Calculated properties

With transition-state theory on ωB97M-V//r2SCAN+rVV10, we obtain for p-toluidine adsorbed on methylated amorphous SiO2 as a model for SiOCH, with 2.8 Si–CH3 nm⁻² and 1.4 OH nm⁻² (1.45 nm² cell) (remark: not checked against measurements; one patch of a glass that a learned potential made; the slab may have a lower form) a Arrhenius activation energy of molecular desorption (250 °C) of 0.99 eV, a log10 of the rate constant of molecular desorption in s⁻¹ (150 °C) of 6.5, a log10 of the rate constant of molecular desorption in s⁻¹ (250 °C) of 8.8, a log10 of the rate constant of molecular desorption in s⁻¹ (350 °C) of 10.3 and a log10 of the rate constant of molecular desorption in s⁻¹ (450 °C) of 11.4.
With transition-state theory on rev-vdW-DF2//r2SCAN+rVV10, we obtain for bis(cyclopentadienyl)ruthenium adsorbed on Ru(0001) (clean surface) (1.01 nm² cell) (remark: this method missed its lab check on desorption; crowded by its periodic images; the adsorbed molecule has a nearly broken bond) a Arrhenius activation energy of molecular desorption (250 °C) of 2.34 eV, a log10 of the rate constant of molecular desorption in s⁻¹ (150 °C) of -11.3, a log10 of the rate constant of molecular desorption in s⁻¹ (250 °C) of -5.9, a log10 of the rate constant of molecular desorption in s⁻¹ (350 °C) of -2.3 and a log10 of the rate constant of molecular desorption in s⁻¹ (450 °C) of 0.3.
With transition-state theory on optB88-vdW//r2SCAN+rVV10, we obtain for HfCl4 adsorbed on β-Si3N4(0001) surface terminated with 6.0 OH nm⁻² and 6.0 NH nm⁻² (1.50 nm² cell) (remark: not checked against measurements; includes a surface proton's move; the slab has a lower form) a Arrhenius activation energy of molecular desorption (250 °C) of 1.40 eV, a log10 of the rate constant of molecular desorption in s⁻¹ (150 °C) of 0.6, a log10 of the rate constant of molecular desorption in s⁻¹ (250 °C) of 3.8, a log10 of the rate constant of molecular desorption in s⁻¹ (350 °C) of 6.0 and a log10 of the rate constant of molecular desorption in s⁻¹ (450 °C) of 7.5.